Calculated properties

* Al diffusion along the Σ5 (001) twist grain boundary in fcc Rh: DFT (r2SCAN) (remark: this method missed its lab check) activation energy including any defect formation (along [310]) 1.77 eV, activation energy including any defect formation (along [-130]) 1.78 eV, activation energy in the easiest direction minus the bulk's -1.70 eV, activation energy in the easiest direction minus the bulk's, plus the segregation energy -1.83 eV
* Ge diffusion along the [1-100] symmetric tilt boundary with a (11-21) boundary plane in hcp Ru: DFT (PBEsol) (remark: the same calculation in r2SCAN missed its lab check) activation energy including any defect formation (along [1-100]) 3.28 eV, activation energy including any defect formation (along [11-2-6]) 3.40 eV, activation energy in the easiest direction minus the bulk's -1.46 eV, activation energy in the easiest direction minus the bulk's, plus the segregation energy -2.19 eV